DFT results

Compound, System, Method, Remark, Result
bare Co(0001) slab, "H2 adsorbed on a full inhibitor layer of ethanol (bound by EtOH → C2H5O* + ½ H2; 5.4 per nm²), surface cell area 1.47 nm²", r2SCAN+rVV10, this method missed its lab check on layers' densities and losses; a bond of the adsorbed molecule is much longer than in the gas, "molecular E_ads, negative for exothermic adsorption -0.06 eV"
amorphous SiO2 with 4.1×10¹⁴ OH/cm², "reaction O-[C3H9Si]* + GaCl3 → O-GaCl2* + [C3H9Si]Cl at a full inhibitor layer of (dimethylamino)trimethylsilane (bound by SiMe3(NMe2) + H* → SiC3H9* + C2H7N; 2.8 per nm²), supercell area 1.45 nm², p_gas = 10 Pa", transition-state theory on r2SCAN+rVV10, not checked against measurements; one patch of a glass that a learned potential made; the slab has a lower form; with estimated vibrations, "log10 of the net turnover frequency in s⁻¹ at 150 °C, neglecting competing reactions -11.0; log10 of the net turnover frequency in s⁻¹ at 250 °C, neglecting competing reactions -9.1; log10 of the net turnover frequency in s⁻¹ at 350 °C, neglecting competing reactions -7.8"